| Compound | Space group | Method | Result |
|---|---|---|---|
| cubic Ti<sub>3</sub>NbN<sub>4</sub> | Pm-3m | DFT-r2SCAN | shortest Nb–N distance 2.14 Å; shortest Ti–N distance 2.14 Å |
| Ca2Cu2Zn3 | C2/m | DFT-r2SCAN | shortest Cu–Zn distance 2.47 Å; shortest Ca–Cu distance 2.88 Å |
| tetragonal ScMg<sub>4</sub> | I4/mmm | DFT-r2SCAN | NN Mg–Mg separation 3.09 Å; shortest Sc–Mg distance 3.18 Å |
| tetragonal Sr<sub>2</sub>IrCu<sub>3</sub>Sn<sub>4</sub> | P-4m2 | DFT-r2SCAN | shortest Cu–Sn distance 2.61 Å; shortest Ir–Sn distance 2.64 Å; shortest Sr–Sn distance 3.45 Å |
| trigonal Cs<sub>3</sub>Hg<sub>2</sub>NiF<sub>9</sub> | P-3m1 | r²SCAN+U | shortest Ni–F distance 2.04 Å; shortest Hg–F distance 2.30 Å; shortest Cs–F distance 3.13 Å |
| trigonal TlPbLaBr<sub>6</sub> | P-31c | r²SCAN+rVV10 | shortest La–Br distance 2.95 Å; shortest Pb–Br distance 3.02 Å; shortest Tl–Br distance 3.28 Å |
| triclinic ZnIn<sub>2</sub>CrO<sub>6</sub> | P1 | r²SCAN+U | shortest Cr–O distance 1.81 Å; shortest Zn–O distance 1.97 Å; shortest In–O distance 2.10 Å |
| tetragonal Mg<sub>3</sub>Rh<sub>2</sub>Pd | P4/mmm | DFT-r2SCAN | shortest Mg–Rh distance 2.66 Å; shortest Mg–Pd distance 2.73 Å |